Calculated properties

tetragonal B$_{7}$N$_{5}$As$_{2}$ (No. 119), same cell size and shape as B$_{7}$N$_{5}$P$_{2}$ | GFN1-xTB (tight binding) | calculated E$_{g}$^dir: 3.226 eV
CdI2-type silicon(IV) sulfide, +3% (0001) biaxial strain | HSE06+D3 | calculated E$_{g}$^dir: 2.811 eV | strain-induced change in total energy: 24.40 meV per atom | mean in-plane stress σ$_{∥}$ (positive = tensile): 6.782 GPa
Cs2KLa3Te6 (C2/m) | HSE06 | calculated E$_{g}$^dir: 2.599 eV
cubic PdMgF$_{6}$ (No. 225) | DD-RSH-CAM | calculated E$_{g}$^dir: 7.975 eV
Bi3Tl3Se2STe3 (Cm) | HSE06 | calculated E$_{g}$^dir: 0.890 eV | m$_{h}$* (harmonic average over directions): 0.229 m0
Al3Ga3P4As2 (P3m1) | HSEsol | calculated E$_{g}$^dir: 2.160 eV
K2LiAlH6 (Fm-3m), at 3 GPa | PBEsol | calculated E$_{g}$^dir: 3.180 eV
rhombohedral Zn$_{3}$Mg$_{2}$S$_{4}$Te (No. 160), -0.75% (0001) biaxial strain | GW (G0W0 from r2SCAN) | calculated E$_{g}$^dir: 1.655 eV
rhombohedral PdBaO$_{3}$ (No. 148) | DD-r2SCANH | calculated E$_{g}$^dir: 2.169 eV
rhombohedral Zn$_{4}$MgSe$_{3}$Te$_{2}$ (No. 160) | rev-vdW-DF2 | calculated E$_{g}$^dir: 0.489 eV
trigonal W$_{2}$TiO$_{8}$ (No. 164) | HISS | calculated E$_{g}$^dir: 4.830 eV
B1 cadmium(II) sulfide, +1% strain along [110], no Poisson relaxation | sX-LDA | calculated E$_{g}$^dir: 2.114 eV; vs measured: unstrained CdS (hexagonal, P63mc): band gap = 2.42 eV